Computed values

Compound & Space group & Case & Functional & Result & experimental value \\
\hline
anti-CdCl2-type Cs2O & - & - & HSE & computed Eg 2.27 eV & band gap = 2.0 eV \\
Ge2Li3MgPt2 & R3m & wavelength: 633, thickness: 10 & GGA-PBEsol & b* component in CIE L*a*b* color space 41; CIELAB chroma 48; solar-weighted absorptance of a planar surface 30 %; visible light transmission (VLT) at 10 nm film thickness 75 %; energy width of the hyperbolic regime 0.00 eV; reflectance difference between polarizations at 633 nm 1 points & - \\